Calculated properties

Within hybrid DFT (HSE06), a Li-on-Zr substitution in monoclinic ZrO2 (space group P21/c) (charge -2, spin 1/2, about C1 symmetry, nucleus: Zr with 7 O at 2.05 to 2.25 Å, 2.23 Å from the atom with the most spin) (remark: this charge is never the stable one; the isotropic part is numerically unsure by about 3 MHz; the isotropic part lacks core polarization) is found to have a zirconium-91 principal hyperfine coupling (smallest in magnitude) of 9.85 MHz, an intermediate-magnitude principal value of the ⁹¹Zr hyperfine tensor of 10.4 MHz and a largest-magnitude principal value of the ⁹¹Zr hyperfine tensor of 11.8 MHz.